| Compound | Case | Method | Remark | Result |
|---|---|---|---|---|
| F on O's site in amorphous InGaZnO4 of low density (5.53 g/cm³) | at an O site originally bonded to Ga at 1.91 Å, Zn at 2.01 Å, Zn at 2.03 Å, Zn at 2.19 Å, Fermi level at the conduction band minimum, against ½F2 and ½O2 | DD-PBE0 | a learned potential made the glass; not checked against measurements; one site in one model | ΔEf (charge +1) -0.63 eV; ΔEf (charge -1) -0.53 eV |
| Al(dmap)I adsorbed on Al/Ni-terminated NiAl(110) | dmap: 1-dimethylamino-2-propoxide | RPBE//rev-vdW-DF2 | the same calculation in rev-vdW-DF2 missed its lab check | formation energy (against Al(s), CH4(g), H2O(g), NH3(g), HI(g) and H2(g)) 2.85 eV |
| Ru(CH3C(O)CC(CH3)O)(acac) adsorbed on Al-terminated RuAl(100) | acac: acetylacetonate | r²SCAN+rVV10//rev-vdW-DF2 | the same calculation in rev-vdW-DF2 missed its lab check | ΔEf [Ru(s), CH4(g), H2O(g), H2(g) reference] 8.00 eV |
| SiH2F* on Si-terminated t-MoSi2(112) | - | RPBE//rev-vdW-DF2 | the same calculation in rev-vdW-DF2 missed its lab check | E_f [HF(g)/SiH4(g)/H2(g) reference] -1.48 eV |
| cyclo[CCCH2CHCCCHCH2](ads) on Rh(211) | - | optB88-vdW//rev-vdW-DF2 | the same calculation in rev-vdW-DF2 missed its lab check | ΔEf [CH4(g)/H2(g) reference] 7.77 eV |
| Ta(CH3)2 adsorbed on Si-terminated TaSi2(10-12) | - | RPBE//rev-vdW-DF2 | the same calculation in rev-vdW-DF2 missed its lab check | formation energy with Ta(s), CH4(g) and H2(g) as reference states 1.54 eV |
| self-trapped holes (a peroxide at charge +2) in amorphous In-Zn oxide (In:Zn = 1:5) | on atoms within a few Å of an O site at the top of the valence band, originally bonded to Zn at 1.97 Å, Zn at 1.98 Å, Zn at 2.09 Å, In at 2.10 Å, Fermi level at the conduction band minimum, against the perfect film | HSE06 | a learned potential made the glass; not checked against measurements, and a related check on crystals missed; one site in one model | ΔEf (charge +2) 2.80 eV |
| interstitial O in non-crystalline Ga-Zn oxide of metal ratio Ga:Zn = 1:1 | at a site where it rests at charge 0 as a peroxide ion, with O bonded to Zn at 1.99 Å, Ga at 2.01 Å, and O bonded to Ga at 1.89 Å, Fermi level at the conduction band minimum, against ½O2 | r2SCAN | a learned potential made the glass; not checked against measurements, and a related check on crystals missed; one site in one model; includes a lasting rearrangement of the glass | ΔEf (charge -2) -1.46 eV |
| peroxide center from intrinsic hole trapping (q = +2) in amorphous indium-gallium-zinc oxide with a metal atom ratio of 10:1:1 | on atoms within a few Å of an O site at the top of the valence band, originally bonded to Zn at 2.08 Å, In at 2.10 Å, In at 2.11 Å, In at 2.21 Å, Fermi level at the conduction band minimum, against the perfect film | DD-PBE0 | a learned potential made the glass; not checked against measurements, and a related check on crystals missed; one site in one model | ΔEf (charge +2) 3.22 eV |
| cyclo[CCH(O)CCHCHCH] adsorbed on Mo(111) | - | rev-vdW-DF2 | this method missed its lab check | E_f [H2O(g)/CH4(g)/H2(g) reference] 4.97 eV |
| interstitial H near the interface of amorphous HfO2 on amorphous SiO2 | 4.0 Å into the amorphous SiO2 from interface 2, bonded to 1 O at charge +1, bonded to 1 Si at charge -1, Fermi level at the VBM of amorphous HfO2, against H2 molecules | r2SCAN | one site in one model; not checked against measurements | ΔEf, charge state 0 2.28 eV |
| cyclo[CH(SiH2)CHCHCHCH] adsorbed on Ni/Si-terminated NiSi(010) (axes b < a < c) | - | optB88-vdW//rev-vdW-DF2 | the same calculation in rev-vdW-DF2 missed its lab check | E_f [SiH4(g)/CH4(g)/H2(g) reference] 3.48 eV |
| P replacing In near the interface of Al2O3 on In-terminated InP(001) | 0.9 Å into the InP from interface 1, the upper cation-terminated (001) face of InP against Al2O3, at a site bonded to 3 O + 2 P, Fermi level at the VBM of InP, against black P and tetragonal In | HSE06 | one site in one model; a hybrid's energy for a metal is a doubtful reference; not checked against measurements | ΔEf, charge state 0 2.76 eV; ΔEf, charge state -1 3.85 eV |
| CH2NH2(ads) on Al3Ta(110) with Al termination | - | RPBE//rev-vdW-DF2 | the same calculation in rev-vdW-DF2 missed its lab check | E_f [CH4(g)/NH3(g)/H2(g) reference] 0.93 eV |
| SiH2I adsorbed on Ru/Si-terminated CsCl-type RuSi(110) | - | r²SCAN+rVV10//rev-vdW-DF2 | the same calculation in rev-vdW-DF2 missed its lab check | E_f [SiH4(g)/HI(g)/H2(g) reference] -2.42 eV |
| Hf(N(CH3)2)N adsorbed on Hf/N-terminated HfN(100) | - | rev-vdW-DF2 | this method missed its lab check; the program warned about an electronic state | ΔEf [Hf(s), CH4(g), NH3(g), H2(g) reference] 0.40 eV |
| CH3CH(CH3)NC(CH3)NC(CH2)CH3 adsorbed on Co/Si-terminated CoSi(100) | - | r²SCAN+rVV10//rev-vdW-DF2 | the same calculation in rev-vdW-DF2 missed its lab check; the slab's lower magnetic state isn't used | E_f [CH4(g)/NH3(g)/H2(g) reference] 5.84 eV |
| O-vacancy defect near the interface of an amorphous HfO2 film on amorphous InGa3Zn2O8 | 1.7 Å into the amorphous InGa3Zn2O8 from interface 2, at a site bonded to 2 Ga + 1 In + 1 Zn, Fermi level at the VBM of amorphous InGa3Zn2O8, against O2 molecules | HISS | one site in one model; a nearby site is lower; a lower state of another sort isn't counted; not converged with the cell's size; a lower structure may be missing; not checked against measurements | ΔEf, charge state +2 -3.14 eV |
| SiCl* on Cu(111) | - | r²SCAN+rVV10//rev-vdW-DF2 | the same calculation in rev-vdW-DF2 missed its lab check | E_f [SiH4(g)/HCl(g)/H2(g) reference] -1.17 eV |
| interstitial oxygen in amorphous indium gallium zinc oxide (In:Ga:Zn = 1:3:2) | at a site where it rests at charge 0 as a peroxide ion, with O bonded to Ga at 1.87 Å, Zn at 2.13 Å, In at 2.46 Å, and O bonded to In at 2.18 Å, In at 2.26 Å, Fermi level at the conduction band minimum, against ½O2 | HISS | a learned potential made the glass; not checked against measurements, and a related check on crystals missed; one site in one model | ΔEf (charge 0) 0.61 eV; ΔEf (charge -2) -2.66 eV |
| interstitial O in amorphous In-Ga-Zn oxide (In:Ga:Zn = 2:1:3) | at a site where it rests at charge 0 as a peroxide ion, with O bonded to Zn at 1.95 Å, Zn at 2.13 Å, In at 2.24 Å, and O bonded to Zn at 2.02 Å, Ga at 2.16 Å, Zn at 2.47 Å, Fermi level at the conduction band minimum, against ½O2 | HSE06 (relaxed in HSE06) | a learned potential made the glass; not checked against measurements, and a related check on crystals missed; one site in one model; includes a lasting rearrangement of the glass | ΔEf (charge -2) -0.38 eV |
| Ti(HF)(NH)F3 on N/Ti-terminated TiN(100) | - | r²SCAN+rVV10//rev-vdW-DF2 | the same calculation in rev-vdW-DF2 missed its lab check; some starts fell apart, so it may be short-lived | ΔEf [Ti(s), HF(g), NH3(g), H2(g) reference] -8.87 eV |
| cyclo[CCCCHCHCH] adsorbed on Si/Ti-terminated C54-TiSi2(131) (axes a < b < c) | - | r²SCAN+rVV10//rev-vdW-DF2 | the same calculation in rev-vdW-DF2 missed its lab check | ΔEf [CH4(g)/H2(g) reference] 7.60 eV |
| H interstitial near the Ge(001) interface with GeO2 | 2.4 Å into the amorphous GeO2 from interface 1, bonded to 1 O at charge +1, bonded to 1 O at charge -1, Fermi level at the VBM of Ge, against H2 molecules | r2SCAN | one site in one model; the H stays a proton, with its electrons on the stack's own atoms; not checked against measurements | ΔEf, charge state 0 -0.22 eV; ΔEf, charge state -1 -0.38 eV |
| SiF2I adsorbed on Si-terminated NiSi2(111) | - | optB88-vdW//rev-vdW-DF2 | the same calculation in rev-vdW-DF2 missed its lab check | formation energy referenced to gas-phase HF, SiH4, HI and H2 -4.14 eV |
| an O vacancy near the interface of amorphous SiO2 on amorphous InGaZnO4 (model 2) | 2.1 Å into the amorphous InGaZnO4 from interface 2, at a site bonded to 1 Ga + 2 In + 1 Zn, Fermi level at the VBM of amorphous InGaZnO4, against O2 molecules | HISS | one site in one model; not checked against measurements | ΔEf, charge state 0 4.98 eV |
| CCCHCHC(C)CC* on Ru(10-15) | - | r²SCAN+rVV10//rev-vdW-DF2 | the same calculation in rev-vdW-DF2 missed its lab check | ΔEf [CH4(g)/H2(g) reference] 9.31 eV |
| Al(CH3CH(CH2)CH3)Cl adsorbed on Al-terminated Al3Ti(110) | - | r²SCAN+rVV10//rev-vdW-DF2 | the same calculation in rev-vdW-DF2 missed its lab check | ΔEf [Al(s), CH4(g), HCl(g), H2(g) reference] 0.34 eV |
| MoHCp adsorbed on Mo/N-terminated β-Mo2N(001) | - | rev-vdW-DF2 | this method missed its lab check | formation energy with Mo(s), CH4(g) and H2(g) as reference states 4.29 eV |
| WBr2* on W(110) | - | rev-vdW-DF2 | this method missed its lab check | formation energy with W(s), HBr(g) and H2(g) as reference states -2.96 eV |
| interstitial O2 in an amorphous In–Ga–Zn oxide with atomic ratio In:Ga:Zn = 2:1:2 | at a site beside a void where it rests at charge 0 as a triplet O2 molecule, with O bonded to no metal, and O bonded to Zn at 2.32 Å, Fermi level at the conduction band minimum, against O2 gas | HSE06 | a learned potential made the glass; not checked against measurements, and a related check on crystals missed; without dispersion; one site in one model; includes a lasting rearrangement of the glass | ΔEf (charge -1) 0.74 eV |
| SiFCH3 adsorbed on Si-terminated Mo3Si(110) | - | RPBE//rev-vdW-DF2 | the same calculation in rev-vdW-DF2 missed its lab check | formation energy referenced to gas-phase CH4, SiH4, HF and H2 -0.99 eV |